DFT results

Compound, Case, Functional, Shortest F–Al interatomic distance [Å], Shortest F–Sc interatomic distance [Å], F solute Bader net charge [e], "Grain boundary expansion relative to the clean boundary, measured along the boundary normal [Å]"
interstitial F at the Σ3 (112)[1-10] symmetric tilt grain boundary in L12 Al3Sc, number of solute atoms per unit GB area = 0.61 nm⁻², r²SCAN, 1.91, 2.19, -1.05, 0.07